{"compound": "one Mn atom filling a monovacancy 2.2 Å beneath the Ta(110) surface", "method": "r2SCAN+rVV10 on rescaled rev-vdW-DF2 geometries", "remark": "the same calculation in rev-vdW-DF2 missed its lab check on pure metals; a lower magnetic state may have been missed; reference state: a lower magnetic state may have been missed", "segregation energy (from the like site 4.6 Å deep, negative if this site is favored) [eV]": 0.08}
{"compound": "titanium mononitride (TiN)", "system": "F–vacancy complex (FN–VN), in the lowest-energy configuration along its migration path", "method": "RPBE", "remark": "a rival form or path lies close; not checked against measurements", "relaxation volume [Å³]": 5.0}